First-principles data

With M06-SX, we obtain for SiSe2 (space group P-3m1) (+2.25% biaxial strain in the (0001) plane, other dimensions held) a theoretical energy gap of 1.4 eV. Experimentally, unstrained SiSe2 (phase not stated) has a band gap of 2.4 eV.
With OFR2, we obtain for rock-salt cadmium selenide (-1.5% strain applied along the [001] axis) a theoretical energy gap of 0.0 eV. In the lab, unstrained CdSe (P63mc) shows a band gap of 1.8 eV (0 K).
Calculations on AlBN2 (space group No. 160) with GW (G0W0@HSE06) yield a theoretical energy gap of 5.2 eV.
Calculations on ordered In1.5Al0.5NAs (space group No. 156) with GGA-PBEsol yield a theoretical energy gap of 0.0 eV.